Computed values

compound & system & method & remark & estimated outward translational energy of the desorbed Si atom after a recoil of 13.01 eV [eV] \\
\hline
F-Si(111) with one Si-F bond on each topmost Si atom & recoil ejection of Si from the surface, Si launched straight out along the surface normal, 4×Si-Si bonds, 2.36 Å under the highest atom, A = 1.15 nm², T = 0 K & r2SCAN molecular dynamics & not checked against measurements & 0.05 \\